Calculated properties

W substituting for one Ti atom 0.6 Å beneath the Si/Ti-terminated (131) surface of C54 TiSi2, cell edges a₀ < b₀ < c₀ / rev-vdW-DF2 / height of W above the clean surface's top atoms -0.74 Å / displacement of W from the lattice site 0.13 Å / distance from W to the nearest Si 2.51 Å / Bader charge of W 0.03 e / largest displacement of a host atom 0.08 Å
W substituting for one Ni atom at a depth of 1.6 Å in Ni/Si-terminated NiSi(010), b < a < c setting / rev-vdW-DF2 / height of W above the clean surface's top atoms -1.23 Å / displacement of W from the lattice site 0.49 Å / distance from W to the nearest Si 2.45 Å / distance from W to the nearest Ni 2.58 Å / Bader charge of W 0.18 e / largest displacement of a host atom 0.71 Å